formula & symmetry & method & remark & result & experimental value \\
\hline
Na$_{6}$(PO$_{4}$)$_{2}$·H$_{2}$O & C2/c & r2SCAN+rVV10 & - & density 2.77 g/cm³; energy above competing phases -6 meV/atom; cohesive energy 4.53 eV/atom & - \\
NaP$_{4}$N$_{7}$(201) slab & C2/c & DFT (r2SCAN) & perhaps lowered by a distortion & surface energy 1.6 J/m² & - \\
Li$_{2}$CaGeSe$_{4}$(101) slab & I$\bar{4}$2m & DFT (r2SCAN) & - & surface energy 0.4 J/m² & - \\
MgAl$_{2}$S$_{4}$ & I$\bar{4}$ & DFT (r2SCAN) & - & shear modulus 24 GPa; Young's modulus 61 GPa & - \\
MgGeP2 & I-42d & hybrid DFT (HSE06) & - & theoretical band gap 2.1 eV & MgGeP2 (sphalerite, F-43m): band gap = 2.0 eV \\
Sc$_{2}$Se$_{2}$S & Fddd & r2SCAN+rVV10 & - & bulk modulus 58 GPa & - \\
TiV$_{2}$O$_{6}$ & Cm & r2SCAN+U & - & largest atomic moment 0.78 μB; magnetisation 0.00 T; lead of parallel spins over the best other order -1 meV per magnetic atom & - \\
Cu$_{2}$GeSe$_{2}$S(310) slab & Cmc2$_{1}$ & DFT (r2SCAN) & - & surface energy 0.3 J/m² & - \\
Mn$_{6}$Co$_{5}$Ga(132) slab & Cmmm & DFT (r2SCAN) & - & surface energy 2.1 J/m² & - \\
PuCo$_{2}$B$_{2}$ & I4/mmm & DFT (r2SCAN) & - & swelling on filling with H 2.4 %; mean binding energy of H in the voids 0.27 eV; H atoms taken up per formula unit 1; energy above rivals once filled with H 49 meV per atom; volume that each H atom adds 1.43 Å³ & - \\
Cu$_{2}$CdSiTeS$_{3}$(001) slab & Cm & DFT (r2SCAN) & may be polar & surface energy 0.8 J/m² & - \\
Li$_{2}$SrSiSe$_{4}$(110) slab & I$\bar{4}$2m & r2SCAN+rVV10 & - & surface energy 0.6 J/m² & - \\